Computed values

[HSE06] near-interface O vacancy with added NH, for a-HfO2 on a-In2O3, 5.4 Å into the a-HfO2 from interface 1 (remark: one site in one model; a metastable level; the passivant doesn't stay bonded at the defect; the defect moves or rebonds away from this site; a nearby site is lower; a lower state of another sort isn't counted; includes a wider rearrangement of the stack; this method missed its lab check): transition level above valence band of amorphous In2O3 (+2/+1) = 1.98 eV